DFT results

According to DFT-PBEsol, Cu migration by the interstitial mechanism in monoclinic ZrO2 [P21/c] (path: the lowest for long-range travel, charge +2) (remark: a rival form or path lies close; the supercell may bias an open shell's anisotropy; not checked against measurements) has a strain derivative of the migration barrier for biaxial strain in the (001) plane (tensile positive) of -104 meV/% and a dE_m/dε (uniaxial stress ∥ [100], tensile ε > 0) of 44 meV/%.
At the DFT-r2SCAN level, Ta interstitial migration in HZO (HfZrO₄) [#7] (an ordered alloy, path: the lowest for long-range travel along one line, charge +2) (remark: a rival form or path lies close; the supercell may bias an open shell's anisotropy; not checked against measurements) shows a strain derivative of the migration barrier for biaxial strain in the (001) plane (tensile positive) of -55 meV/% and a dE_m/dε (uniaxial stress ∥ [100], tensile ε > 0) of -95 meV/%.
According to DFT-HSE06, Cu migration by the interstitial mechanism in bixbyite In2O3 [Ia-3] (path: the lowest for long-range travel, charge +2) (remark: a rival form or path lies close; the supercell may bias an open shell's anisotropy; not checked against measurements) has a minimum ∂E_m/∂ε_biax over orientations, (001) plane, tensile strain positive of -68 meV/%, a maximum ∂E_m/∂ε_biax over orientations, (001) plane, tensile strain positive of -38 meV/%, a smallest signed change in migration barrier per unit tensile strain over all orientations, uniaxial stress along [110] of -41 meV/% and a (∂E_m/∂ε)_max over orientations, uniaxial stress along [110], tension positive of -3 meV/%.
According to DFT-PBEsol, Cr migration by the interstitial mechanism in 4H-SiC [P63mc] (path: the lowest for long-range travel within one plane, charge 0) (remark: a change of spin could lower the barrier; the supercell may bias an open shell's anisotropy; not checked against measurements) has a strain derivative of the migration barrier for biaxial strain in the (001) plane (tensile positive) of 44 meV/%, a smallest signed change in migration barrier per unit tensile strain over all orientations, uniaxial stress along [100] of -16 meV/% and a (∂E_m/∂ε)_max over orientations, uniaxial stress along [100], tension positive of 53 meV/%.
At the DFT-PBEsol level, Co interstitial migration in monoclinic hafnium oxide (path: the lowest for long-range travel within one plane, charge 0) (remark: a rival form or path lies close; the supercell may bias an open shell's anisotropy; not checked against measurements) shows a strain derivative of the migration barrier for biaxial strain in the (001) plane (tensile positive) of -106 meV/% and a dE_m/dε (uniaxial stress ∥ [100], tensile ε > 0) of -34 meV/%.
At the DFT-PBEsol level, B interstitial migration in magnesium oxide (MgO) (path: the lowest for long-range travel, charge -1) (remark: the supercell may bias an open shell's anisotropy; not checked against measurements) shows a minimum ∂E_m/∂ε_biax over orientations, (001) plane, tensile strain positive of -207 meV/%, a maximum ∂E_m/∂ε_biax over orientations, (001) plane, tensile strain positive of 53 meV/%, a smallest signed change in migration barrier per unit tensile strain over all orientations, uniaxial stress along [110] of -165 meV/% and a (∂E_m/∂ε)_max over orientations, uniaxial stress along [110], tension positive of 25 meV/%.
At the DFT-HSE06 level, Co migration by the interstitial mechanism in wurtzite AlN [P63mc] (path: the lowest for long-range travel within one plane, charge +1) (remark: the supercell may bias an open shell's anisotropy; not checked against measurements) shows a strain derivative of the migration barrier for biaxial strain in the (001) plane (tensile positive) of 11 meV/%, a smallest signed change in migration barrier per unit tensile strain over all orientations, uniaxial stress along [100] of -8 meV/% and a (∂E_m/∂ε)_max over orientations, uniaxial stress along [100], tension positive of 28 meV/%.
According to DFT-PBEsol, Zr interstitial migration in alpha-quartz silica [#154] (path: the lowest for long-range travel along one line, charge +2) (remark: the supercell may bias an open shell's anisotropy; not checked against measurements) has a strain derivative of the migration barrier for biaxial strain in the (001) plane (tensile positive) of -40 meV/%, a smallest signed change in migration barrier per unit tensile strain over all orientations, uniaxial stress along [100] of -38 meV/% and a (∂E_m/∂ε)_max over orientations, uniaxial stress along [100], tension positive of 10 meV/%.